First-principles data

| Crystal | Method | Remark | Result |
|---|---|---|---|
| a single Co adatom on Ta(110) with Zn in a quarter of its top layer | r2SCAN+rVV10 | functionals disagree on its spin; the added element's arrangement is assumed | nearest Ta neighbor distance in the transition-state geometry of the most favorable hop 2.40 Å; saddle-point height over the outermost atom of the clean surface, lowest-energy hopping path 1.83 Å; Bader charge in the transition state (TS) of the easiest hop -0.41 e; magnitude of the Hirshfeld atomic spin population N↑ − N↓ of the adatom at the easiest hop's saddle point 1.83 μ_B |
| Cl/θ-TaN(0001) (single adatom, clean Ta-terminated surface) | rev-vdW-DF2 | - | nearest-neighbor Ta distance at the lowest-energy site 2.53 Å; vertical distance above the outermost atom of the clean surface, at the minimum-energy site 1.83 Å; Bader charge at the preferred adsorption site -0.66 e; abs(ms) of the adatom from Hirshfeld partitioning, lowest-energy adsorption site 0.00 μ_B |